Computed values

Sr4RhSbO8 [C2/m] | PBEsol | cell volume per atom: 14.1 Å³ per atom
Hf3Si3N8 [R3] | PBEsol | cell volume per atom: 11.5 Å³ per atom
ZrOS [F-43m], fixed CeOS cell | HSE06 | computed minimum direct band gap: 2.337 eV
PbSnSi6 [R3m] | LDA (VWN) | computed Eg: 0.00 eV
GaIn3N4 [Cm], ε_biax = +1.2% in the (001) plane | PBE | E_strained − E_unstrained: 2.853 meV/atom | direction-averaged in-plane stress σip (positive for tension): 2.511 GPa
Ti4CN3 [Cmmm], -0.8% biaxial strain in the (010) plane | GFN1-xTB (tight binding) | E_strained − E_unstrained: 1.163 meV/atom | direction-averaged in-plane stress σip (positive for tension): -3.305 GPa
Pd2MnGe [Fm-3m], fixed MnCo2Ge cell | PBEsol | lowest optical-branch frequency at the BZ center (negative for an imaginary mode): 200.2 1/cm
GeSiO4 [Cc], -0.8% biaxial strain in the (001) plane | revPBE | computed minimum direct band gap: 4.099 eV
MoWTaN3 [R3], ε_biax = +1.5% in the (0001) plane | PBEsol | cell volume per atom: 10.4 Å³ per atom
GeNBr, sheet | HSE06@PBE | computed minimum direct band gap: 2.506 eV
hexagonal close-packed Ru, ε_biax = -0.75% in the (10-10) plane | PET-OMAD-S (machine-learned potential) | E_strained − E_unstrained: 3.304 meV/atom | direction-averaged in-plane stress σip (positive for tension): -5.381 GPa
Sn5S7Se3 [P3m1], P3m1-type order, 30% pairs of dissimilar atoms | LDA | computed minimum direct band gap: 0.945 eV